{"compound": "free-standing Hf0.5Zr0.5O2 slab (parent phase: non-polar orthorhombic Pbcn, orientation: (111), cation layers: 5)", "system": "indexed on a 4.9 × 5.7 × 5.2 Å cell, Hf and Zr in alternate planes, with 4 H2O taken up on each face per 48 Å² cell", "method": "r²SCAN+rVV10", "remark": "not checked against measurements; some molecules are loosely bound and turn easily; sensitive to the arrangement of H; the k-mesh can miss a band edge", "bulk-referenced EA on the higher-vacuum-level side of the slab [eV]": 2.21, "EA (bulk band edge, lower-vacuum-level surface) [eV]": 1.46}
{"compound": "free-standing ZrO2 slab (parent phase: monoclinic P21/c, orientation: (-101), cation layers: 8)", "system": "with 1 × (O replaced by NH) on each face per 35 Å² cell", "method": "HSE06 on r²SCAN+rVV10 geometries", "remark": "not checked against measurements; sensitive to the arrangement of H; the k-mesh can miss a band edge", "depth of the bulk conduction band minimum below the mean vacuum level of the two faces [eV]": 1.79}
{"compound": "free-standing HfO2 slab (parent phase: monoclinic P21/c, orientation: (011), cation layers: 8)", "system": "with 3 × (O added as a peroxide) on each face per 37 Å² cell", "method": "one-shot HSE06 on r²SCAN+rVV10 orbitals and geometries", "remark": "not checked against measurements; the k-mesh can miss a band edge", "bulk-referenced EA on the higher-vacuum-level side of the slab [eV]": 3.96, "EA (bulk band edge, lower-vacuum-level surface) [eV]": 2.72}
{"compound": "a free-standing (001) film of 6 cation layers cut from θ (C2/m) Al2O3", "system": "indexed on a 11.8 × 2.9 × 5.6 Å cell, bare", "method": "HSE06 on r²SCAN+rVV10 geometries", "remark": "not checked against measurements; it may have no barrier to the lower form; only metastable; the k-mesh can miss a band edge", "depth of the bulk conduction band minimum below the mean vacuum level of the two faces [eV]": 2.33}
{"compound": "a free-standing (100) film of 6 cation layers cut from rutile (P42/mnm) SnO2", "system": "2×1 cell, with 2 HF taken up on each face per 30 Å² cell", "method": "one-shot HSE06 on r²SCAN+rVV10 orbitals and geometries", "remark": "not checked against measurements; sensitive to the arrangement of H; a one-shot gap may be too wide; the k-mesh can miss a band edge", "depth of the bulk conduction band minimum below the mean vacuum level of the two faces [eV]": 6.45}
{"compound": "a free-standing (110) film of 6 cation layers cut from rutile (P42/mnm) GeO2", "system": "bare", "method": "r²SCAN+rVV10", "remark": "not checked against measurements; the k-mesh can miss a band edge", "depth of the bulk conduction band minimum below the mean vacuum level of the two faces [eV]": 6.01}
{"compound": "free-standing (001)-oriented anatase TiO2 film (I41/amd, 6 cation layers thick)", "system": "2×2 cell, with 1 × (O replaced by 2 Cl) on each face per 57 Å² cell", "method": "one-shot HSE06 on r²SCAN+rVV10 orbitals and geometries", "remark": "not checked against measurements; one-shot gaps come out too wide in this compound; the k-mesh can miss a band edge", "depth of the bulk conduction band minimum below the mean vacuum level of the two faces [eV]": 5.19}
{"compound": "free-standing wurtzite (P6_3mc) AlN(10-10) slab with 6 cation layers", "system": "2×1 cell, with 1 H2O taken up on each face per 31 Å² cell", "method": "r²SCAN+rVV10", "remark": "not checked against measurements; sensitive to the arrangement of H; the k-mesh can miss a band edge", "depth of the bulk conduction band minimum below the mean vacuum level of the two faces [eV]": -0.17}